At the DFT (PBEsol) level, tetragonal LuMn2Ge2 (I4/mmm, #139) shows a volume per atom of 15.6 Å3/atom.
At the hybrid DFT (HSE06) level, the neutral fluorine interstitial in triclinic Cd3Hg2ZnTe6 (P1, #1) (calculated in a cell of 36 atoms) shows a calculated largest gap near EF of 1.107 eV and a calculated energy of the lowest unoccupied state relative to the highest occupied state of 0.000 eV.